When a (100) slab of AlNi₂Nd₂ [Immm] (4.1 Å thick layer) is calculated with PBEsol, the mean nearest-neighbour (NN) spacing is 2.516 Å and the z_max − z_min of the slab's atomic positions is 2.735 Å.
We ran LDA on a (001) slab of AuCsTe₂Se [C2/c] (11.4 Å thick layer) (remark: doubtful: it includes the strain energy of another functional's geometry) and found that its surface energy σ is 0.2 J m-2.